PBEsol gives Mg4CdHgS6 (space group No. 1) (on the lattice of Mg4CdHgSe6) (remark: doubtful) an orientationally averaged effective hole mass (harmonic average) of 0.528 m_e. PBEsol predicts that Y2HfO5 (space group Cmcm) (+2.4% biaxial strain in the (001) plane) has an orientationally averaged effective hole mass (harmonic average) of 1.724 m_e, an E_strained − E_unstrained of 15.77 meV/atom and a mean in-plane normal stress in the tension-positive convention of 6.907 GPa. r²SCAN gives Zn2MgWO6 (space group P21/c) (remark: doubtful) an orientationally averaged effective hole mass (harmonic average) of 1.611 m_e. r2SCAN+D3(BJ) gives Ga8Te5Se3 (space group No. 6) (Pm order with 36% unlike pairs) an orientationally averaged effective hole mass (harmonic average) of 0.278 m_e. HISS predicts that Na2ThSb2 (space group No. 164) (+1.5% shear strain between [1-100] and [11-20]) has an orientationally averaged effective hole mass (harmonic average) of 0.320 m_e. PBEsol gives LaYO3 (space group No. 187) an orientationally averaged effective hole mass (harmonic average) of 1.579 m_e. SCAN+rVV10 gives SnGeO4 (space group No. 141) an orientationally averaged effective hole mass (harmonic average) of 2.621 m_e. rev-vdW-DF2 predicts that MoO3-II (+3% shear strain between [100] and [010]) (remark: doubtful) has an orientationally averaged effective hole mass (harmonic average) of 1.740 m_e. SCAN predicts that Mg2SnZnO4 (space group No. 10) (at 4 GPa) (remark: doubtful) has an orientationally averaged effective hole mass (harmonic average) of 1.029 m_e. MGGAC predicts that Cs3SO4Cl (space group No. 215) (remark: doubtful) has an orientationally averaged effective hole mass (harmonic average) of 6.917 m_e. GLLB-SC predicts that Sn2Zn2SeTe3 (space group P3m1) has an orientationally averaged effective hole mass (harmonic average) of 0.474 m_e. rVV10 gives CH7N7O4 (space group No. 7) (+3.6% biaxial strain in the (001) plane) (remark: doubtful) an orientationally averaged effective hole mass (harmonic average) of 5.189 m_e. rVV10 gives C4H7BrINS2 (space group No. 9) (-4.5% uniaxial strain along [100], other dimensions held) an orientationally averaged effective hole mass (harmonic average) of 1.946 m_e, an E_strained − E_unstrained of 1.794 meV/atom and a stress along the uniaxial loading direction (positive for tension) of -0.983 GPa. vdW-DF-C09 predicts that HP1-SiS2 (space group No. 14) (-1.2% uniaxial strain along [001]) has an orientationally averaged effective hole mass (harmonic average) of 1.244 m_e, an E_strained − E_unstrained of 0.508 meV/atom and a stress along the uniaxial loading direction (positive for tension) of -0.600 GPa. r²SCAN gives Ba5As2OTe (space group No. 123) an orientationally averaged effective hole mass (harmonic average) of 0.341 m_e, a Hill-averaged shear modulus GH of 21.42 GPa, a Young's modulus E in the Hill approximation of 53.79 GPa, a stiffness matrix element C11 of 77.92 GPa and a stiffness matrix element C12 of 19.29 GPa. optB88-vdW gives a nanosheet of WMoS3Te (+3.2% biaxial strain in its plane) an orientationally averaged effective hole mass (harmonic average) of 1.615 m_e.